DFT results

Within r2SCAN meta-GGA, HfTaC2 in Fd-3m is found to have a bulk modulus of 294 GPa.
CuHg2GaS4 in I-4 was studied in r2SCAN meta-GGA, where its lattice thermal conductivity along a at 300 K by the Boltzmann equation in r2SCAN equals 0.93 W/(m K), its lattice thermal conductivity along b at 300 K by the Boltzmann equation in r2SCAN equals 0.93 W/(m K), its lattice thermal conductivity along c at 300 K by the Boltzmann equation in r2SCAN equals 0.91 W/(m K), its free path beyond which half of the heat is carried at 300 K by the Boltzmann equation in r2SCAN equals 27.5 nm, its mean lattice thermal conductivity with one isotope of each element at 300 K by the Boltzmann equation in r2SCAN equals 0.93 W/(m K) and its share of the heat-carrying phonons' scattering that is by four-phonon collisions at 300 K by the Boltzmann equation in r2SCAN equals 35.6 %.
CuMnS2 in I-42d was studied in r2SCAN meta-GGA, where its volume equals 18.9 Å³/atom.
InSbSe in P2/m was studied in HSE06 hybrid DFT, where its calculated band gap equals 0.45 eV.
Within HSE06 with spin-orbit coupling where it matters, averaged at 300 K, over all directions, ZrNH in F-43m is found to have a mean hole mass in HSE06 of 0.88 mₑ.
Within r2SCAN meta-GGA, CsRb3Ir4Ta4O24 in C2 is found to have a shear modulus of 79 GPa and a Young's modulus of 195 GPa.
Within r2SCAN meta-GGA, SrNd3Te4 in R-3m is found to have a density of 6.43 g/cm³, an energy above competing phases of 11 meV/atom and a states at Fermi level of 0.51 per eV per atom.
Be3GaAsTe3 in P3m1 was studied in r2SCAN+rVV10, where its density equals 5.12 g/cm³ and its cohesive energy equals 3.60 eV/atom.
Within r2SCAN meta-GGA, V3CAs in Cmcm is found to have a bulk modulus of 201 GPa.
CsCu3Se2 in C2/m was studied in r2SCAN meta-GGA, where its electronic permittivity by r2SCAN equals 8.03.
Within r2SCAN meta-GGA, a (210) slab of Ca6Pb2ON in Fm-3m is found to have a surface energy of 1.01 J/m2.
YTa2O5N in Pna21 was studied in HSEsol, where its calculated band gap equals 4.31 eV.
Ag2CuAsSe4 in I-4 was studied in HSE06+D3, where its formation energy equals -0.11 eV/atom.
Within HSE06 hybrid DFT, AlGe2Te in P-3m1 (carriers: both) is found to have an electron mass in HSE06, in the lightest direction of 0.12 mₑ, an electron mass in HSE06, in the heaviest direction of 0.81 mₑ, an assured density-of-states mass of the electrons in HSE06 of 0.39 mₑ, a complexity factor of the electrons in HSE06 of 5.4, an assured complexity factor of the electrons in HSE06 of 5.1 and a least vertical distance from the electrons' band to the next, near its edge, in HSE06 of 0.19 eV.
Within r2SCAN meta-GGA, KZnN in P6_3/mmc is found to have a density of 4.00 g/cm³, an energy above competing phases of 116 meV/atom and a cohesive energy of 2.40 eV/atom.
LuZrHgIn5 in P4/mmm (spin-orbit: if heavy) was studied in Eliashberg theory (on r2SCAN's linear response, with PBEsol's spin-orbit correction), where its superconducting temperature by isotropic Eliashberg theory in r2SCAN, with any correction for spin-orbit coupling equals 1.0 K, its superconducting temperature by anisotropic Eliashberg theory in r2SCAN, with any correction for spin-orbit coupling equals 1.0 K, its electron-phonon coupling λ in r2SCAN, with any correction for spin-orbit coupling equals 0.53, its logarithmic mean energy of the phonons that couple in r2SCAN, with any correction for spin-orbit coupling equals 9.8 meV, its Sommerfeld coefficient γ in r2SCAN, with any correction for spin-orbit coupling equals 12.60 mJ/(mol K²) and its London penetration depth without defects in r2SCAN, with any correction for spin-orbit coupling equals 48 nm.
Within r2SCAN meta-GGA, SrRhIrP2 in P3_221 is found to have a net magnetic moment of 0.00 μB/atom.
RbPd2P2 in C2/c was studied in r2SCAN meta-GGA, where its bulk modulus equals 40 GPa.
A (001) slab of SrRh2Si2 in I4/mmm was studied in r2SCAN meta-GGA, where its work function equals 1.57 eV.
Sr2Sb2O7 in Imma was studied in HSE06 hybrid DFT, where its calculated band gap equals 3.34 eV. Experimentally, Sr2Sb2O7 (Imma) has a band gap of 3.86 eV.
Within r2SCAN+rVV10, Zn5O8H8Br6 in P-1 is found to have a density of 4.04 g/cm³, an energy above competing phases of -17 meV/atom and a cohesive energy of 3.28 eV/atom.
RbBa2TiO4F in I4/mcm was studied in r2SCAN, of the electrons alone, at long wavelengths, where its birefringence equals 0.102 and its refractive index equals 1.819.
LiLuAl4C4 in P-3m1 was studied in r2SCAN meta-GGA, where its volume equals 11.9 Å³/atom.
Within Boltzmann equation in PET-MAD, on a structure that the potential relaxed and DFT didn't, PtSe2 in P-3m1 (temperature: 300) is found to have a share of the lattice thermal conductivity that is tunnelling between modes at 300 K by the Boltzmann equation in a learned potential of 0.11 %, a share of the heat-carrying phonons' scattering that is by four-phonon collisions at 300 K by the Boltzmann equation in a learned potential of 4.5 %, a free path beyond which half of the heat is carried at 300 K by the Boltzmann equation in a learned potential of 106.2 nm, a lattice thermal conductivity along a at 300 K by the Boltzmann equation in a learned potential of 52.17 W/(m K), a lattice thermal conductivity along b at 300 K by the Boltzmann equation in a learned potential of 52.17 W/(m K) and a lattice thermal conductivity along c at 300 K by the Boltzmann equation in a learned potential of 2.56 W/(m K).